{"formula": "spinel MgRh2O4", "case": "temperature: 300", "xc": "DFT-HSE06", "κph at 300 K along the most thermally conductive direction, from the BTE at the HSE06 level [W m⁻¹ K⁻¹]": 69.92, "average lattice thermal conductivity without isotope scattering at 300 K from the Boltzmann transport equation using HSE06 [W m⁻¹ K⁻¹]": 70.26, "τ_4ph⁻¹/τ_tot⁻¹ for heat-carrying phonons at T = 300 K (HSE06, Boltzmann equation) [%]": 2.5, "MFP below which phonons contribute 50% of κ_lat at 300 K (HSE06, BTE) [nm]": 246.6, "aa component of the lattice thermal conductivity tensor at 300 K (phonon Boltzmann equation, DFT-HSE06) [W m⁻¹ K⁻¹]": 69.92, "lattice thermal conductivity along the b axis at 300 K from the Boltzmann transport equation with HSE06 [W m⁻¹ K⁻¹]": 69.92}
{"formula": "TcAlSi", "sg": "P4/nmm", "xc": "DFT-r2SCAN", "G [GPa]": 168, "elastic modulus (E) [GPa]": 396}
{"formula": "rhombohedral ZnBe4Te5", "sg": "R3m, no. 160", "case": "temperature: 300", "xc": "Boltzmann equation in PET-MAD, on a structure that the potential relaxed and DFT didn't", "average κL at 300 K (MLIP, BTE) [W m⁻¹ K⁻¹]": 28.69, "lattice contribution to the thermal conductivity at 300 K, maximum over all directions (Boltzmann transport, machine-learnt potential) [W m⁻¹ K⁻¹]": 33.44, "lattice thermal conductivity along the least conductive direction at 300 K (BTE, machine-learned potential) [W m⁻¹ K⁻¹]": 19.19, "κL anisotropy (max/min) at 300 K from the phonon BTE with an ML potential": 1.74, "directionally averaged lattice thermal conductivity κL of the isotopically pure crystal at 300 K from the phonon BTE with an ML potential [W m⁻¹ K⁻¹]": 34.48, "mean relative phonon linewidth at 300 K (BTE, machine-learning potential) [%]": 0.51}
{"formula": "CdGaAsS", "sg": "Pca21", "xc": "DFT-HSE06", "calculated bandgap energy [eV]": 1.7}
{"formula": "tetragonal Cu2HgZn2", "sg": "I4/mmm, no. 139", "xc": "r2SCAN+rVV10", "G [GPa]": 33, "elastic modulus (E) [GPa]": 90}
{"formula": "cubic Sr3LuBi3", "sg": "P2_13, no. 198", "case": "temperature: 300, mass of: Lu, mass: 138.9", "xc": "Boltzmann equation in r2SCAN+rVV10, with Lu's mass set to 138.9", "wave-like tunneling fraction of the lattice thermal conductivity at 300 K from the Boltzmann transport equation in r2SCAN with the mass of one element altered [%]": 26.28, "r2SCAN BTE 4ph share of heat-carrying phonon scattering at T = 300 K with mass substitution on one element [%]": 11.9, "Λ50 at 300 K (phonon BTE, r2SCAN, mass of one element changed) [nm]": 8.4, "κL along a at 300 K (BTE, r2SCAN, one element's mass modified) [W m⁻¹ K⁻¹]": 0.65, "phonon thermal conductivity along the b axis at T = 300 K from r²SCAN Boltzmann transport calculations with the mass of one atomic species modified [W m⁻¹ K⁻¹]": 0.65, "κL along c at 300 K (r2SCAN BTE, mass of one atomic species changed) [W m⁻¹ K⁻¹]": 0.65}
{"formula": "tetragonal YAg3OBr4", "sg": "P4/nmm, no. 129", "xc": "DFT-r2SCAN", "G [GPa]": 14, "elastic modulus (E) [GPa]": 39}
{"formula": "rutile germanium(IV) oxide", "sg": "P4_2/mnm, no. 136", "case": "carriers: electrons", "xc": "a model fitted to full electron-phonon transport (PBEsol, on bands fitted to HSE06's)", "optimized power factor S²σ for electron doping (directional mean, model calibrated on full matrix elements) [μW/(cm K²)]": 6.0}
{"formula": "cubic Ga4Si3P4N12", "sg": "P-43n, no. 218", "xc": "DFT-r2SCAN", "theoretical density [g/cc]": 3.92, "formation energy with respect to competing phases [meV per atom]": -38, "atomization energy per atom [eV/atom]": 5.05}
{"formula": "triclinic LaLu(BO3)2 (01-1)", "sg": "P-1, no. 2", "xc": "DFT-r2SCAN", "surface formation energy [J/m2]": 0.7}
{"formula": "orthorhombic KZnGaAs2", "sg": "Pnma, no. 62", "case": "wavelength: 850, thickness: 1500, diameter: 30, bias: 3, gap: HSE06, bands: hse06", "xc": "HSE06, with r2SCAN's spin-orbit correction", "calculated bandgap of the photodiode absorber [eV]": 0.78}
{"formula": "hexagonal La3AlCrTe7", "sg": "P6_3, no. 173", "xc": "DFT-r2SCAN", "remark": "the magnetic order is undecided", "max. atomic moment [μB]": 3.77, "magnetisation μ0M [T]": 0.12, "Fermi-level spin polarization magnitude [%]": 100, "magnetic energy difference ΔE = E_other − EFM (lowest-energy other order) [meV per magnetic atom]": 2}